DFT results

* monoclinic RuCo2NiSi8 [Cm], under 8 GPa: DFT (r2SCAN) calculated band-gap energy 0.00 eV
* trigonal LaLuAl2O6 [P-3m1], under 6 GPa: DFT (r2SCAN) ΔV/V_0 -3.205 %